Ta2O5 (space group Cmmm), Pd substituting for Ta, 25% Pd by DFT (r2SCAN) => calculated largest energy gap near the Fermi level 0.674 eV, calculated gap between the highest occupied and lowest unoccupied levels 0.146 eV; vs lab value: undoped Ta2O5 (phase not stated): band gap 3.9 eV